Calculated properties

According to rev-vdW-DF2 with HSE06 band edges, Er on Zn's site in zinc-blende ZnSe (space group F-43m) (with the pure elements as reservoirs) (remark: the guest's 4f shell is frozen; not checked against measurements) has a midgap formation energy of -1.45 eV and a most stable charge state with the Fermi level at midgap of 1 e.

At the rev-vdW-DF2 with HSE06 band edges level, Bi on Se's site in Ge4SeS3 (space group P-1) (an ordered alloy, with the pure elements as reservoirs) (remark: not checked against measurements) shows a midgap formation energy of 1.81 eV and a most stable charge state with the Fermi level at midgap of -1 e.